First-principles data

crystal; symmetry; theory; remark; energy of mixing from YPtAg and ScPtAg in the Cmcm structure [meV/atom]
Y3ScPt4Ag4; Cm; PET-MAD-S 1.6 (machine-learned potential); doubtful; 11.79
YSc3Pt4Ag4; Cm; HSE12+SOC; doubtful: it includes the strain energy of another functional's geometry; 11.11